GeO8TiZr2 [Cmmm] | r2SCAN | net spin moment: 0.0 μB/atom
H3PdRb [I4/mcm] | r2SCAN | net spin moment: 0.0 μB/atom
As4TaW [Cm] | rev-vdW-DF2 | net spin moment: 0.0 μB/atom
Cl2Pd2Te [C2/c] | r2SCAN+rVV10 | net spin moment: 0.0 μB/atom
Al4As2O9 [Pbam] | r2SCAN | net spin moment: 0.0 μB/atom
CdHgSiTe4 [P-42_1m] | r2SCAN | net spin moment: 0.0 μB/atom
VMo2P [I-42m] | r2SCAN | net spin moment: 0.0 μB/atom
Hf2Nb3 [I4/mmm] | PBE | net spin moment: 0.0 μB/atom
AsN2Th2 [I4/mmm] | PBE | net spin moment: 0.0 μB/atom
GaLiNbRh [F-43m] | r2SCAN+rVV10 | net spin moment: 0.0 μB/atom
BCdO3Rb [P2_13] | HSE06 | net spin moment: 0.0 μB/atom
N4ReSi2 [R3m] | r2SCAN (remark: the magnetic order is undecided) | net spin moment: 0.0 μB/atom